Calculated properties

We ran r²SCAN with a full core hole on an O atom (neighbours Ga at 1.84 Å (which has 4 O), Ga at 1.85 Å (4 O), In at 2.21 Å (6 O)) in InGaZnO₄ in the amorphous phase (sample 8, generated by quenching, no defect introduced, smeared by 1 eV, energy axis anchored to the peak position measured for ZnO) (remark: such values missed their lab check; a learned potential made the glass) and found that its X-ray absorption onset E_onset at the O K edge (0.25 Mb criterion) is 532.55 eV, its centre of gravity of the oxygen K-edge X-ray absorption spectrum over 528–548 eV is 538.36 eV, its O K-edge XANES peak energy (peak 1 of 2) is 534.9 eV and its O K-edge absorption peak energy (2nd of 2 peaks) is 545.6 eV.